Computed values

When a (11-20)-oriented surface of manganese zinc oxide MnZnO2 [P-6m2, hexagonal] (5.3 Å thick) is calculated with rigid-ion Morse (force field) (remark: not the ground state), the surface energy is 1.0 J/m2.

When the (010) surface of MgZn2O3 [Imm2] (14.7 Å film) is calculated with SevenNet-l3i5+D3(BJ) (machine-learned potential), the surface energy is 1.2 J/m2.

When a (110)-oriented surface of beta-MoNi4 (4.1 Å thick) is calculated with PBEsol (remark: doubtful: it includes the strain energy of another functional's geometry), the surface energy is 2.9 J/m2.

When a (100)-oriented surface of stishovite (SiO2) (6.3 Å thick) is calculated with PBEsol, the surface energy is 1.3 J/m2. Experiment gives SiO2 (amorphous, fused silica) a mean surface energy of 0.3 J/m² (approximate, solid-vapour).

We ran PBEsol on a (110)-oriented surface of Pt-Cu-Al compound PtCuAl4 [Cmme, orthorhombic] (4.4 Å thick) and found that its surface energy is 1.3 J/m2.

When a (11-20)-oriented surface of 9R Li [R-3m, rhombohedral] (6.1 Å thick) is calculated with PET-OMat-S (machine-learned potential), the surface energy is 0.5 J/m2.

We ran PET-MAD-S 1.6 (machine-learned potential) on a (11-20)-oriented surface of titanium niobium indium carbide TiNbInC [P-6m2, hexagonal] (4.7 Å thick) and found that its surface energy is 2.3 J/m2.

When a (11-20)-oriented surface of ordered AlP0.5Sb0.5 [P3m1, trigonal] (8.2 Å thick) is calculated with PET-MAD-S 1.6 (machine-learned potential), the surface energy is 0.6 J/m2.

When a (311)-oriented surface of V [Im-3m, cubic] (6.8 Å thick) is calculated with PBEsol (remark: doubtful: it includes the strain energy of another functional's geometry), the surface energy is 2.9 J/m2. As measured, V (bcc, Im-3m) has a mean surface energy of 2.5 J/m².

When the (010) surface of CuAl3 [R-3m] (8.4 Å film) is calculated with PBEsol, the surface energy is 1.1 J/m2.

When a (110)-oriented surface of chalcopyrite CuAlTe2 (6.5 Å thick) is calculated with PBEsol+D3 (remark: doubtful: it includes the strain energy of another functional's geometry), the surface energy is 0.5 J/m2.

We ran PBE on a (11-20)-oriented surface of HgZnSSe [P3m1, trigonal] (8.0 Å thick) (remark: doubtful: it includes the strain energy of another functional's geometry) and found that its surface energy is 0.1 J/m2.

We ran PBEsol on a (001)-oriented surface of Ni-Zn-Sn compound Ni3Zn2Sn2 [C2/m, monoclinic] (4.7 Å thick) and found that its surface energy is 1.2 J/m2.

When the (001) surface of tetragonal WSi2 [I4/mmm] (7.9 Å film) is calculated with PBE, the surface energy is 2.4 J/m2.

When a (010)-oriented surface of ordered PbS0.8Te0.2 [C2/m, monoclinic] (4.3 Å thick) is calculated with r2SCAN (remark: doubtful: it includes the strain energy of another functional's geometry), the surface energy is 0.2 J/m2.

When a (11-20)-oriented surface of ω-Ti (6.8 Å thick) is calculated with PBE (remark: doubtful: it includes the strain energy of another functional's geometry), the surface energy is 2.3 J/m2. In experiments on Ti (P63/mmc), the mean surface energy is 1.7 J/m².

We ran PBE on a (100)-oriented surface of ordered PtGe0.5Si0.5 [Pmn21, orthorhombic] (5.5 Å thick) (remark: doubtful: it includes the strain energy of another functional's geometry) and found that its surface energy is 1.3 J/m2.

When a (111)-oriented surface of V-Zn compound VZn3 [Pm-3m, cubic] (6.5 Å thick) is calculated with SevenNet-0 (machine-learned potential), the surface energy is 1.2 J/m2.

We ran PBEsol on the (001) surface of Na4IrO4 [I4/m] (4.7 Å film) and found that its surface energy is 0.5 J/m2.

When a (111)-oriented surface of Ta [Im-3m, cubic] (6.7 Å thick) is calculated with ADP (force field), the surface energy is 3.2 J/m2. Experimentally, Ta (bcc, Im-3m) has a mean surface energy of 2.9 J/m² (best value, extrapolated to 0 K).

We ran PBE on a (100)-oriented surface of lanthanum rhodium germanide LaRhGe3 [I4mm, tetragonal] (6.7 Å thick) and found that its surface energy is 0.9 J/m2.

When the (0001) surface of RuIr [P-3m1] (8.6 Å film) is calculated with r2SCAN (remark: doubtful: it includes the strain energy of another functional's geometry), the surface energy is 2.1 J/m2.

When a (010)-oriented surface of iridium selenide Ir2Se3 [Pbcn, orthorhombic] (12.6 Å thick) is calculated with MACE-MPA-0 (machine-learned potential), the surface energy is 0.6 J/m2.

When a (001)-oriented surface of Ti-Au compound TiAu2 [I4/mmm, tetragonal] (4.2 Å thick) is calculated with r2SCAN (remark: doubtful: it includes the strain energy of another functional's geometry), the surface energy is 1.4 J/m2.